Calculations on a parallel bilayer of GaSe-type InS on SnSe2 in AbC CaaC stacking (stacking notation starts at the bottom, capitals mark anions, common in-plane lattice imposed on the layers) with HSE06-D3(BJ) on r²SCAN+rVV10 geometries (remark: not checked against measurements; sensitive to the layer spacing, which this method didn't relax) yield an energy relative to AbC AbbA stacking of 127.20 meV per unit cell.